First-principles data

Calculations on Ti₆CoZn (I4/mmm) with PET-OMat-S (machine-learned potential) yield a min. optical phonon freq. at Γ (imag. as negative) of 116.7 cm^-1.
With PET-MAD-S 1.6 (machine-learned potential), we obtain for Ti₃TaMg₂C₂ (P3m1) a min. optical phonon freq. at Γ (imag. as negative) of 52.17 cm^-1.
Calculations on IrPd₂AgO₆ (R3) with SevenNet-0 (machine-learned potential) yield a min. optical phonon freq. at Γ (imag. as negative) of 65.48 cm^-1.
With DFT-r2SCAN, we obtain for MgPbHg2Te4 (I-42m) a min. optical phonon freq. at Γ (imag. as negative) of 10.12 cm^-1.
Calculations on UGa2 (P6/mmm) with PET-OMat-S (machine-learned potential) (remark: doubtful: the cell's symmetry or starting geometry may have kept it from a lower structure) yield a min. optical phonon freq. at Γ (imag. as negative) of 111.1 cm^-1.
With PET-OMAD-S (machine-learned potential), we obtain for Au4Ag2In3 (C2/m) a min. optical phonon freq. at Γ (imag. as negative) of 30.98 cm^-1.
With DFT (LDA), we obtain for CuPt-ordered GaP₀.₅As₀.₅ (at 2 GPa) a min. optical phonon freq. at Γ (imag. as negative) of 67.07 cm^-1.
Calculations on Co₆HfTaTiSi₆ (Fmm2) with PET-OMat-S (machine-learned potential) yield a min. optical phonon freq. at Γ (imag. as negative) of 69.14 cm^-1.
Calculations on RuCo2Pt5Ni2 (P2/m) with SevenNet-0 (machine-learned potential) yield a min. optical phonon freq. at Γ (imag. as negative) of 25.49 cm^-1.
With MACE-MPA-0 (machine-learned potential), we obtain for CaLa₂SiO₆ (R3̄) a min. optical phonon freq. at Γ (imag. as negative) of 89.79 cm^-1.
With PET-OMAD-S (machine-learned potential), we obtain for Pb₃Sn₃Se₅Te (C2/m) a min. optical phonon freq. at Γ (imag. as negative) of -52.49 cm^-1.
With DFT-PBEsol, we obtain for AgFe2SbTe4 (I-42m) (remark: not the ground state) a min. optical phonon freq. at Γ (imag. as negative) of 40.45 cm^-1.